Sb₂Te₃ in R3̄m, biaxial ε∥ = +1%, (0001) plane by r2SCAN+D4 → energy relative to the unstrained cell 1.452 meV/atom, mean in-plane stress, positive in tension 0.721 GPa
TaNbMo₂As₄ in Pm, biaxial ε∥ = -1.2%, (001) plane by PET-OMat-S (machine-learned potential) → energy relative to the unstrained cell 3.381 meV/atom, mean in-plane stress, positive in tension -2.659 GPa
Hf₄ZrC₅ in I4/mmm, +1.5% equibiaxial strain in (001), other strain components zero by PET-OMat-S (machine-learned potential) → energy relative to the unstrained cell 10.01 meV/atom, mean in-plane stress, positive in tension 8.190 GPa
diamond (C), biaxial ε∥ = +3%, (001) plane by GFN1-xTB (tight binding) → energy relative to the unstrained cell 35.53 meV/atom, mean in-plane stress, positive in tension 32.67 GPa
TaV2W3 in Cmmm, -0.75% uniaxial strain along [100] by PET-OMat-S (machine-learned potential) → energy relative to the unstrained cell 0.650 meV/atom, uniaxial stress, positive in tension -1.775 GPa
In₂PtBi₂ in C2/c, +3.6% equibiaxial strain in (001), other strain components zero by PET-OMat-S (machine-learned potential) → energy relative to the unstrained cell 20.67 meV/atom, mean in-plane stress, positive in tension 2.981 GPa
In6PAs4Sb in Pm, -2% biaxial strain in the (001) plane by PET-OMAD-S+D3(BJ) (machine-learned potential) → energy relative to the unstrained cell 7.804 meV/atom, mean in-plane stress, positive in tension -2.302 GPa
InAlAsBi in Pmm2, +1.2% [010]/[001] shear strain by GGA-PBEsol → energy relative to the unstrained cell 0.373 meV/atom, shear stress 0.336 GPa
MgSnCSe in R3m, under uniaxial strain of -1.6% in the [112̄0] direction by MACE-MPA-0 (machine-learned potential) → energy relative to the unstrained cell 1.544 meV/atom, uniaxial stress, positive in tension -1.458 GPa
MgZnO₂ in R3̄m, under uniaxial strain of +2% in the [11̄00] direction by PET-OMAD-S (machine-learned potential) → energy relative to the unstrained cell 2.791 meV/atom, uniaxial stress, positive in tension 4.510 GPa
AlCu in R-3m, -1% biaxial strain in the (0001) plane by EAM (force field) → energy relative to the unstrained cell 2.879 meV/atom, mean in-plane stress, positive in tension -3.631 GPa
Pb₄SnS₂Te₃ in C2/m, biaxial ε∥ = -0.5%, (001) plane by PET-OMat-S (machine-learned potential) → energy relative to the unstrained cell 0.427 meV/atom, mean in-plane stress, positive in tension -0.418 GPa
In₂GaN₃ in Pm, under uniaxial strain of +1.2% in the [010] direction by GFN1-xTB (tight binding) → energy relative to the unstrained cell 0.557 meV/atom, uniaxial stress, positive in tension 1.153 GPa
half-Heusler YPtBi, under uniaxial strain of -0.8% in the [001] direction by MACE-MPA-0+D3(BJ) (machine-learned potential) → energy relative to the unstrained cell 0.525 meV/atom, uniaxial stress, positive in tension -0.846 GPa
La₂ScInO₆ in P2₁/c, biaxial ε∥ = -2.4%, (001) plane by MACE-MPA-0 (machine-learned potential) → energy relative to the unstrained cell 12.71 meV/atom, mean in-plane stress, positive in tension -6.127 GPa
Hf₂MoMnAl₂ in Amm2, biaxial ε∥ = +1%, (010) plane by PET-OMat-S (machine-learned potential) → energy relative to the unstrained cell 2.487 meV/atom, mean in-plane stress, positive in tension 2.385 GPa
Zr₆GaSn in P6̄m2, -3% equibiaxial strain in (0001), other strain components zero by GGA-PBE (remark: doubtful) → energy relative to the unstrained cell 33.78 meV/atom
Ge₃Si in C2/m, biaxial ε∥ = +1.6%, (100) plane by rev-vdW-DF2 → energy relative to the unstrained cell 5.744 meV/atom, mean in-plane stress, positive in tension 2.342 GPa
CdHg₃Se₄ in P4̄3m, biaxial ε∥ = -0.5%, (001) plane by DFT-LDA → energy relative to the unstrained cell 0.148 meV/atom, mean in-plane stress, positive in tension -0.186 GPa
cubic SrTiO₃, under uniaxial strain of +1% in the [001] direction by PET-OMat-S (machine-learned potential) → energy relative to the unstrained cell 0.963 meV/atom, uniaxial stress, positive in tension 2.489 GPa
Ti₂Pt₃Se₁₀ in P3̄m1, biaxial ε∥ = -0.5%, (112̄0) plane by PBE+D3(BJ) → energy relative to the unstrained cell 0.406 meV/atom, mean in-plane stress, positive in tension -0.562 GPa
α-Cd₃TeO₆, +3% equibiaxial strain in (010), other strain components zero by PET-MAD-S 1.6 (machine-learned potential) → energy relative to the unstrained cell 19.86 meV/atom, mean in-plane stress, positive in tension 7.765 GPa
Na₂In₂S₃ in C2/m, biaxial ε∥ = +1.6%, (010) plane by GGA-PBE → energy relative to the unstrained cell 2.116 meV/atom, mean in-plane stress, positive in tension 0.914 GPa
Hf₂ZrTiO₈ in Pmm2, under uniaxial strain of -1.5% in the [100] direction by PET-OMAD-S (machine-learned potential) → energy relative to the unstrained cell 2.598 meV/atom, uniaxial stress, positive in tension -3.987 GPa
In₇Ga in Cmmm, under uniaxial strain of +1.5% in the [100] direction by GGA-PBE (remark: doubtful) → energy relative to the unstrained cell 0.413 meV/atom
ZrSiC2 in P63mc, +1% biaxial strain in the (0001) plane by GGA-PBEsol → energy relative to the unstrained cell 2.556 meV/atom, mean in-plane stress, positive in tension 3.124 GPa
Cu₃Sn in P6₃/mmc, biaxial ε∥ = -3%, (0001) plane by DFT-LDA (remark: doubtful) → energy relative to the unstrained cell 16.30 meV/atom
PtS₂ in P3̄m1, biaxial ε∥ = +1.6%, (0001) plane by r2SCAN+D3(BJ)-ATM (remark: doubtful: it relaxed to a cell whose proportions differ from the given one's by over 8%) → energy relative to the unstrained cell 6.391 meV/atom, mean in-plane stress, positive in tension 3.401 GPa
chalcopyrite AgInSe2 in I-42d, +2% biaxial strain in the (001) plane, other dimensions held by GGA-PBEsol → energy relative to the unstrained cell 7.392 meV/atom, mean in-plane stress, positive in tension 2.071 GPa
Fe₂Co₃PtNi₂ in Pmmm, biaxial ε∥ = -2%, (001) plane by CHGNet 0.3.0 (machine-learned potential) → energy relative to the unstrained cell 2.181 meV/atom, mean in-plane stress, positive in tension -1.688 GPa
Co₂Pd₃Si₁₀ in I4/mmm, biaxial ε∥ = +0.8%, (001) plane by MACE-MPA-0 (machine-learned potential) → energy relative to the unstrained cell 0.573 meV/atom, mean in-plane stress, positive in tension 0.777 GPa
MgCuZn in Imma, +3% strain along [100], no Poisson relaxation by SevenNet-0 (machine-learned potential) → energy relative to the unstrained cell 4.152 meV/atom, uniaxial stress, positive in tension 2.754 GPa